Simulation summary

Within r2SCAN+D4, ordered Sb$_{2}$Se$_{1.5}$S$_{1.5}$ [Pmc2$_{1}$] is found to have a volume of 26.1 Å³/atom.

Sr2NH [R-3m] was studied in derived from G0W0@HSE06, where its widening of HSE06's gap by G0W0 equals 0.49 eV.

NaLiFeO$_{3}$ [C2/c] was studied in r2SCAN+U, where its computed least direct gap equals 1.47 eV.

Within r2SCANh, AgBS3 [Cc] is found to have a computed band gap of 2.54 eV.